DFT results

Calculations on the reaction H2O(g) → OH* + H* (dissociative adsorption) at two atoms of one trimer (bare As and bare As) on bare (111)B face of InAs reconstructed with 2×2 periodicity (cell cross-section 1.92 nm² parallel to the surface) with r2SCAN+rVV10 (remark: this method missed its lab check on barriers) yield an activation barrier (from the adsorbed state) of 1.47 eV, a transition-state energy (relative to the separated reactants) of 1.16 eV, a reverse barrier of 0.76 eV and an overall barrier (largest rise from any state to a later one) of 1.47 eV.

With harmonic transition-state theory on RPBE//rev-vdW-DF2, we obtain for bond scission in MoN(PF3)* to give MoN* and PF3* on a β-Mo2N(001) slab terminated by Mo and N atoms (remark: no saddle was found on the path) a log10 of the backward rate constant in s⁻¹ (300 °C, per site at unit coverages) of 13.1.